- the gas-phase dissociative ionization e⁻ + AlCl(NEt2) → Al(NEt2)⁺ + Cl + 2 e⁻: PBE0-D3(BJ)//ωB97X-D3(BJ) (remark: not checked against measurements) thermochemical threshold at 0 K 10.90 eV
- α-cristobalite SiO2(101) precovered with 4.9 F/nm², with 2.5 O/nm² each then replaced by 2 F, cell area 1.63 nm²: r²SCAN+rVV10 energy of the highest occupied electronic state in the slab's upper half, with the vacuum level at zero -9.59 eV, lowest empty level of the top half of the slab, measured from vacuum -2.39 eV
- the reaction acac* → CH3C(O)CC(CH3)O* + H* on Al-terminated RuAl(100), acac: acetylacetonate: RPBE//rev-vdW-DF2 (remark: not checked against measurements) reaction energy for separately adsorbed reactants and products -0.30 eV
- bare Cu(111) surface, reaction C2H3O2* + H2O → AcOH + OH* at a full inhibitor layer of acetic acid (bound by AcOH → C2H3O2* + ½ H2; 6.7 per nm²), supercell area of 1.48 nm²: r²SCAN+rVV10 H–O separation at the saddle point for the bond that forms 1.46 Å, d_TS(O–H) of the bond cleaved in the reaction 1.02 Å, smallest of the 3 scissile oxygen–copper bond distances at the transition state 1.96 Å, longest oxygen–copper distance in the transition state among the 3 such bonds broken in the reaction 3.38 Å, lower bound for the imaginary normal-mode frequency of the first-order saddle point 81 cm^-1, zero-point energy correction to the transition-state energy relative to the separated reactants 0.07 eV
- antipolar orthorhombic (Pbca) HfO2 with Ca on 3.12% of the cation sites and compensating vacancies on 1.56% of the O sites, clamped to the polar phase's (001) plane at +2% biaxial strain, in its own lowest orientation, one quasi-random Hf31CaO63 cell: r²SCAN+rVV10 (remark: not checked against measurements) total energy relative to the ferroelectric orthorhombic (Pca2_1) film -30.3 meV per formula unit
- zinc-blende gallium phosphide (F-43m, #216), N interstitial, using elemental reference phases for the atomic chemical potentials: r²SCAN with HSE06 band edges (remark: a lower state may be missing; not checked against measurements) defect formation energy at mid-gap 2.49 eV, thermodynamically stable charge state at E_F = E_VBM + E_g/2 0.00 e
- HfO2/SiO2 gate stack on Si(001), model's 2 Si atoms bonded to three Si and one O in the Si in a stack: PBEsol on HSE06 geometries (remark: atoms' shifts narrowly missed their lab check; one small model of the interface; the frozen core made Si's shifts 12% too large in test molecules) avg. initial-state Si 2p CLS vs. mean BE of interior Si 0.64 eV, lowest value of the initial-state Si 2p core-level shift (CLS) with the mean line inside the Si taken as zero 0.54 eV, maximum initial-state contribution to the Si 2p binding-energy shift relative to the average line in the Si interior 0.73 eV
- aluminum nitride (P63mc, #186), ordered alloy with B on 1 of 8 Al sites, wurtzite, charge-neutral Al7BN8 supercell, space group P3m1, (10-10)[-12-10] shear, other stress components relaxed: r²SCAN length of the most stretched B–N bond at 0% shear strain 1.693 Å, length of the most stretched B–N bond at 1.4% shear strain 1.705 Å, length of the most stretched B–N bond at 3.5% shear strain 1.723 Å, length of the most stretched B–N bond at 7% shear strain 1.762 Å, length of the most stretched B–N bond at 8.8% shear strain 1.785 Å, length of the most stretched B–N bond at 10.5% shear strain 1.811 Å
- Bi_O defect in a free-standing BiOCl monolayer: rev-vdW-DF2 (remark: a further charge may be stable) equilibrium charge state at midgap 1 e
- wurtzite Al0.75Sc0.25N with Ga on 8.33% of the cation sites, (0001) film at +3% biaxial strain, one quasi-random Al32Sc12Ga4N48 cell, single domain: r²SCAN (remark: the same calculation in r2SCAN+rVV10 missed its lab check) effective piezoelectric coefficient d33,f of a clamped film along the film normal 15.70 pm/V
- gas-phase electron–CoH2 collision process yielding the CoH⁺ fragment ion, a neutral H atom and 2 free electrons: ωB97M-V//ωB97X-D3(BJ) (remark: not checked against measurements) thermochemical threshold at 0 K 10.42 eV
- amorphous In-Ga-Zn oxide (In:Ga:Zn = 2:1:1), In atom (neighbours O at 2.03, 2.06, 2.23, 2.29, 2.31 and 2.35 Å; nearest metal Zn at 2.99 Å; 2.68 Å from the defect) at interstitial H (charge +1; as a hydroxyl; nearest metals In at 2.7 Å, In at 2.7 Å, In at 2.8 Å, In at 3.2 Å and Ga at 3.4 Å): LAK ΔSCF on r²SCAN geometries (remark: not checked against measurements; a learned potential made the glass; without the cell's charged background, about 0.2 eV higher per unit of positive charge) ΔBE(In 3d) relative to the In mean in the defect-free film 0.27 eV
- H-covered Ge(001)-2×1, strained by +1.5% in its plane, reaction H* + H* → H2(g) (recombinative desorption) at neighbouring atoms of two dimers in one row (Ge-H and Ge-H), 2.64 nm² cell: RPBE//r²SCAN+rVV10 (remark: r2SCAN+rVV10 missed its lab check on barriers) energy barrier 1.44 eV, reverse activation energy from the adsorbed products 0.16 eV
- Hf0.5Zr0.5O2 in the tetragonal P42/nmc structure with Ba replacing 3.12% of the cations, charge-balanced by vacancies on 1.56% of the O sites, film constrained in plane to the (111) net of the polar phase, biaxially strained by 0%, own lowest-energy orientation, alloy modeled by one Zr16Hf15BaO63 SQS: r²SCAN+rVV10 (remark: the tetragonal cell is distorted, and is tetragonal only on average) density 8.116 g cm⁻³, effective phonon frequency of the polar modes 239 cm^-1
- C3Lu2Mo2 (C2/m, #12), structure optimized with r2SCAN, axes chosen so that a > c > b: PBEsol ratio λ/⟨σ⟩ of mean free path to direction-averaged conductivity (constant λ) 26.7 ×10⁻¹⁶ Ω m²
- Al0.75Sc0.25N:Mg,O (layered hexagonal, planarity enforced, Mg = 2.08% of cations, O = 2.08% of anions), relaxed lattice parameters and positions (zero stress), one Al35Sc12MgN47O SQS, no configurational averaging: r²SCAN+rVV10 (remark: not checked against measurements) relative energy with respect to the wurtzite phase 111.9 meV per formula unit
- PdScSi (Pnma, #62), crystal structure from r2SCAN, cell edges b, a, c in order of increasing length: PBEsol + Boltzmann transport with a constant mean free path (remark: the same calculation in r2SCAN missed its lab check; so anisotropic that a polycrystal's value can lie far from the mean) ordinary Hall coefficient R_0 at 295 K in a weak field parallel to a (negative for electron-like carriers) 2.95 ×10⁻¹⁰ m³/C, ordinary low-field Hall coefficient R_H for B ∥ b at 295 K (negative for electrons) -0.352 ×10⁻¹⁰ m³/C, low-field ordinary Hall coeff. (295 K, B ∥ c, n-type negative) 3.13 ×10⁻¹⁰ m³/C, ordinary R_H at 295 K (low-field limit, directional average, negative if electron-like) 1.91 ×10⁻¹⁰ m³/C
- reaction Ir(EtCp)* + O* → Ir* + cyclo[C(CH2CH3)(O)CHCHCHCH]* on Ir(111): r²SCAN+rVV10//rev-vdW-DF2 (remark: this method puts whole depositions too far uphill) reaction energy for separately adsorbed reactants and products 1.20 eV
- the gas-phase reaction WCl5 + Si(OCH3)(OSiH3)3 → W(CH3O)Cl4 + SiCl(OSiH3)3, second reactant: a molecular model of a methoxy group; surface modeled: silica: ωB97X-D3(BJ) r(W–Cl) of the reacting bond in the first reactant 2.30 Å, first-reactant Mayer bond order for the W–Cl bond that undergoes reaction 1.10, Hirshfeld stockholder charge of the first reactant's tungsten atom 0.51 e, d(Si–O) of the reacting bond in the second reactant 1.62 Å, Mayer's bond order for the reacting silicon-oxygen bond in the second-listed reactant 1.24, second reactant's Hirshfeld charge on the reaction-site silicon atom 0.6 e
- Lu3Ni6Si2 (Im-3m, #229), structure optimized with r2SCAN: r²SCAN + Boltzmann transport with a constant mean free path (remark: this method missed its lab check; the bands' parts of the mean Hall coefficient nearly cancel, so unequal scattering could change even its sign) effective carrier density derived from the magnitude of the averaged Hall coefficient at 295 K 0.468 ×10²² cm⁻³, Hall mobility per nanometre of carrier mean free path (T = 295 K) 2.62 cm²/(V s)
- cadmium sulfide (P63mc, #186), slip by 1/3[2-1-10] on (0001), shuffle-type slip plane: HSE06 on r²SCAN geometries (remark: not checked against measurements) unstable stacking-fault energy, also relaxed sideways 555 mJ/m²
- Si0.5Ge0.5(100)-(2×1) slab with every dimer atom bonded to a single H, etch step (*Si)2GeH2 + H(g) → (*Si)GeH3 + *Si• (H• breaking the Ge-Si back bond, from the Ge side; once the site has reacted with 1 H2), site with one Ge atom initially bonded to two H (1.53, 1.54 Å) and two Si (2.39, 2.40 Å), 1.22 nm² surface cell: HSE06-D3(BJ)//r²SCAN+rVV10 with a CCSD(T) cluster correction (remark: not checked against measurements; one random arrangement of the alloy) product energy with respect to the separated reactants -0.89 eV
- fragmentation of surface-bound Ti(cyclo[CCHCHCHCH]) into Ti and cyclo[CCHCHCHCH] adsorbates on aluminum-terminated Al3Ti(110): harmonic transition-state theory on optB88-vdW//rev-vdW-DF2 (remark: the same calculation in rev-vdW-DF2 missed its lab check on barriers) log10 of the rate constant of the forward reaction in s⁻¹ at 200 °C -7.1, log10 of the rate constant of the forward reaction in s⁻¹ at 300 °C -3.5, log10 of the rate constant of the forward reaction in s⁻¹ at 400 °C -0.9, log10 of the site-normalized backward rate constant in s⁻¹ at unit coverages, 300 °C 11.4
- the gas-phase ligand exchange Al(CH3)3 + AlH3 → AlH(CH3)2 + AlH2(CH3): ωB97M-V//ωB97X-D3(BJ) (remark: not checked against measurements) ΔH_rxn at 298 K -0.6 kJ/mol, reaction Gibbs free energy (T = 100 °C, p = 1 bar) -10.7 kJ/mol, reaction Gibbs free energy (T = 200 °C, p = 1 bar) -13.5 kJ/mol, reaction Gibbs free energy (T = 300 °C, p = 1 bar) -16.2 kJ/mol, reaction Gibbs free energy (T = 400 °C, p = 1 bar) -18.9 kJ/mol
- amorphous InGaZnO4 cooled from the melt at 3 K/ps, Zn atom (bonded to 4 O; 3.51 Å from the defect) at an O vacancy (charge +2; the missing O was bonded to 1 In and 2 Ga; nearest metals Ga at 2.4 Å, Zn at 2.7 Å, Ga at 2.7 Å, In at 2.8 Å and Zn at 2.8 Å): HSE06 on r²SCAN geometries (remark: such values missed their lab check; a learned potential made the glass) ⁶⁷Zn NQCC (C_Q) -26.6 MHz
- OH-terminated amorphous Al2O3 (7.2 OH nm⁻²), full inhibitor layer of butylphosphonic acid (bound by BuPO3H2 + OH* → PC4H10O3* + H2O), 1.11 nm² surface unit cell, packing density 5.4 molecules/nm²: HSE06-D3(BJ)//r²SCAN+rVV10 (remark: r2SCAN+rVV10 missed its lab check on layers' densities and losses; one patch of a glass that a learned potential made; the slab has a lower form) reaction energy per molecule, averaged over the layer -1.30 eV, energy change on re-adsorption of the most loosely bound inhibitor molecule -1.35 eV
- bare Mo(110) surface, inhibitor layer of hexamethyldisilazane (bound by SiMe3(NHSiMe3) → SiC3H10N* + SiC3H9*), 1.54 nm² surface unit cell, packing density 0.7 molecules/nm²: r²SCAN+rVV10 mean d(N-Mo) of the bonds to the surface 2.20 Å, mean fragment charge (Bader) for the largest adsorbed piece of a molecule -0.62 e, difference in cell dipole moment, inhibited minus uninhibited surface (positive if its positive end points outward) 0.81 e Å
- gas-phase dissociation Zn(allyl)Me → ZnMe + allyl: B2GP-PLYP-D3(BJ)//ωB97X-D3(BJ) (remark: not checked against measurements) D_0 2.44 eV
- amorphous HfO2 with 6.7 OH per nm², reaction C4H10O3P* + H2O → BuPO3H2 + OH* at a full inhibitor layer of butylphosphonic acid (bound by BuPO3H2 + OH* → PC4H10O3* + H2O; 3.3 per nm²), 1.19 nm² cell, gas at 10 Pa: transition-state theory on HSE06-D3(BJ)//r²SCAN+rVV10 (remark: r2SCAN+rVV10 missed its lab check on layers' densities and losses; one patch of a glass that a learned potential made; the saddle may be that of another motion) decadic logarithm of the reverse reaction rate constant, k in s⁻¹, at 250 °C 11.5, log10 of the reactive sticking coefficient at 250 °C -17.7
- free pair of neutral indium and lead atoms, lowest state found, referenced to the free atoms: scalar-relativistic LDA (remark: not checked against measurements) energy relative to the separated atoms at R = 0.9 Å 538.0 eV, energy relative to the separated atoms at R = 1 Å 342.6 eV, energy relative to the separated atoms at R = 1.1 Å 220.3 eV
- aqueous [Ni(NH3)3(H2O)3]²⁺ ion, octahedral, S = 1: ωB97M-V/SMD//B3LYP-D4 with no outer waters orbital energy of the HOMO -10.092 eV, lowest unoccupied molecular orbital (LUMO) energy (state may be diffuse) 0.533 eV, solvation free energy (continuum model) -847.9 kJ/mol, dipole moment relative to the centre of mass 4.04 D
- amorphous In2O3 (a-In2O3), O atom (neighbours In at 2.12 Å (which has 4 O), In at 2.14 Å (5 O), In at 2.17 Å (6 O)), quenched, defect-free, sample ID 3, 1 eV broadening applied, energy calibrant: measured ZnO peak: r²SCAN with half a core hole (remark: not checked against measurements; a learned potential made the glass) O K-edge XANES peak height (absolute cross section, peak 1 of 4) 0.92 Mb, X-ray absorption cross-section σ at the 2nd of 4 O K-edge peaks 0.96 Mb, O K-edge absorption cross section at the 3rd of 4 peaks 0.89 Mb, O K-edge XAS peak cross-section (peak 4 of 4) 0.38 Mb